Relaxed structures from a DFT study of these cases:
- bulk tetragonal (P4mm) PbZr0.5Ti0.5O3; ordered alloy, stress-free
- bulk rock-salt VN; stress-free
- a shorted capacitor of tetragonal (P4mm) PbZr0.5Ti0.5O3 (001) between VN(001) electrodes; 17 cation planes thick, ending in PbO, ordered alloy, rock-salt VN strained to fit the film, abrupt single-domain model

They can include metastable forms, forms that only their symmetry keeps from distorting, and reference structures, such as a clean host or a free molecule. Many lattices were held, and may come from another functional. Learned potentials proposed many of the starting structures, and made any amorphous part.

A periodic stack of film and electrode (20 N, 50 O, 18 Pb, 8 Ti, 20 V and 8 Zr atoms), relaxed in r2SCAN+rVV10 with its third lattice vector free:
124
Lattice="5.6398 0 0 0 5.6398 0 -2.8199 -2.8199 48.0058" pbc="T T T"
O 1.363 1.457 1.462
O 4.277 1.457 1.462
O 1.363 4.183 1.462
O 4.277 4.183 1.462
Zr 2.82 0 1.834
Ti 0 2.82 1.888
O 0 2.82 3.629
O 2.82 0 3.786
Pb 0 0 4.223
Pb 2.82 2.82 4.223
O 1.362 1.458 5.75
O 4.278 1.458 5.75
O 1.362 4.181 5.75
O 4.278 4.181 5.75
Zr 2.82 0 6.113
Ti 0 2.82 6.154
O 0 2.82 7.897
O 2.82 0 8.079
Pb 0 0 8.503
Pb 2.82 2.82 8.503
O 1.362 1.458 10.031
O 4.278 1.458 10.031
O 1.362 4.181 10.031
O 4.278 4.181 10.031
Zr 2.82 0 10.39
Ti 0 2.82 10.433
O 0 2.82 12.176
O 2.82 0 12.358
Pb 0 0 12.78
Pb 2.82 2.82 12.78
O 1.362 1.458 14.308
O 4.278 1.458 14.308
O 1.362 4.181 14.308
O 4.278 4.181 14.308
Zr 2.82 0 14.665
Ti 0 2.82 14.71
O 0 2.82 16.452
O 2.82 0 16.634
Pb 0 0 17.057
Pb 2.82 2.82 17.057
O 1.362 1.458 18.584
O 4.278 1.458 18.584
O 1.362 4.181 18.584
O 4.278 4.181 18.584
Zr 2.82 0 18.941
Ti 0 2.82 18.987
O 0 2.82 20.729
O 2.82 0 20.91
Pb 0 0 21.333
Pb 2.82 2.82 21.333
O 1.362 1.458 22.86
O 4.278 1.458 22.86
O 1.362 4.181 22.86
O 4.278 4.181 22.86
Zr 2.82 0 23.216
Ti 0 2.82 23.262
O 0 2.82 25.005
O 2.82 0 25.184
Pb 0 0 25.606
Pb 2.82 2.82 25.606
O -1.362 -1.458 27.133
O 1.362 -1.458 27.133
O -1.362 1.458 27.133
O 1.362 1.458 27.133
Zr 2.82 0 27.492
Ti 0 2.82 27.534
O 0 2.82 29.278
O 2.82 0 29.46
Pb 0 0 29.863
Pb 2.82 2.82 29.863
O -1.358 -1.461 31.382
O 1.358 -1.461 31.382
O -1.358 1.461 31.382
O 1.358 1.461 31.382
Zr 2.82 0 31.785
Ti 0 2.82 31.79
O 0 2.82 33.581
O 2.82 0 33.777
Pb 0 0 33.976
Pb 2.82 2.82 33.976
N -1.408 -1.412 36.563
N 1.408 -1.412 36.563
N -1.408 1.412 36.563
N 1.408 1.412 36.563
V 0 0 36.774
V 2.82 0 36.828
V 2.82 2.82 36.774
V 0 2.82 36.851
V -1.411 -1.409 38.668
V 1.411 -1.409 38.668
V -1.411 1.409 38.668
V 1.411 1.409 38.668
N 0 0 38.753
N 2.82 0 38.83
N 0 2.82 38.841
N 2.82 2.82 38.753
V 0 0 40.661
V 2.82 2.82 40.661
N -1.411 -1.409 40.924
N 1.411 -1.409 40.924
N -1.411 1.409 40.924
N 1.411 1.409 40.924
V 2.82 0 41.181
V 0 2.82 41.154
N 0 0 42.961
N 2.82 2.82 42.961
V -1.404 -1.416 43.057
V 1.404 -1.416 43.057
V -1.404 1.416 43.057
V 1.404 1.416 43.057
N 2.82 0 43.187
N 0 2.82 43.167
V 0 0 44.927
V 2.82 2.82 44.927
N -1.394 -1.425 45.144
N 1.394 -1.425 45.144
N -1.394 1.425 45.144
N 1.394 1.425 45.144
V 2.82 0 45.564
V 0 2.82 45.655
O 2.82 0 47.269
O 0 2.82 47.422
Pb 0 0 47.952
Pb 2.82 2.82 47.952
